PET-MAD scaled to r2SCAN, in a cluster expansion on structures that the potential relaxed and DFT didn't predicts that Ti₂B₂C (R3̄m) (pair: B C) (remark: or higher) has an order–disorder transition temperature from an MLIP-based cluster expansion scaled to DFT of 4000 K and a complete disordering temperature (MLIP-based cluster expansion, scaled to DFT) of 4000 K.
r2SCAN+U+rVV10 predicts that CoReO₄ (Cmmm) has a formation enthalpy of -1.63 eV atom⁻¹.